Calculated properties

According to a mean-field microkinetic model on RPBE//rev-vdW-DF2 (worse than guessing on published processes), Ti(N(CH₃)₂)4/SiHCl₃/H₂ thermal ALD of TiSi on the Si-terminated TiSi(210) surface (axes b < c < a) (doses: 10 Pa for 2 s then 100 Pa for 10 s then 100 Pa for 10 s, with 5 s purges) (remark: this model missed its lab check; growth from the precursor alone may be false; the model has no sink for the precursor's carbon, so any that stays limits growth; some by-products' volatility is assumed; saturation is unsure, as dense layers rebuild the surface; no growth of TiSi; that may be false, as this functional puts deposition too far uphill) has a net Si growth per cycle (100 °C) of 0.00 atoms/nm², a net Ti growth per cycle (100 °C) of 0.00 atoms/nm², a net Si growth per cycle (200 °C) of 0.00 atoms/nm², a net Ti growth per cycle (200 °C) of 0.00 atoms/nm², a net Si growth per cycle (300 °C) of -0.047 atoms/nm² and a net Ti growth per cycle (300 °C) of -0.047 atoms/nm².
At the level of a mean-field microkinetic model on r2SCAN+rVV10//rev-vdW-DF2 (worse than guessing on published processes), ZrSi₂ grown by thermal ALD on Si-terminated ZrSi₂(021) (indexed with c < a < b) from ZrBr₄ and SiH₂Cl₂ in sequence (doses: 10 Pa for 2 s then 100 Pa for 10 s, with 5 s purges) (remark: this model missed its lab check; some by-products' volatility is assumed; no growth of ZrSi2; that may be false, as this functional puts deposition too far uphill; not yet steady) shows a net Si growth per cycle (400 °C) of 0.020 atoms/nm² and a net Zr growth per cycle (400 °C) of 0.010 atoms/nm².